Crystal, Space group, Theory, Electron effective mass m* [m0]
trigonal rubidium silver chloride (RbAgCl₂), "P3̄m1, #164", PW91, 0.37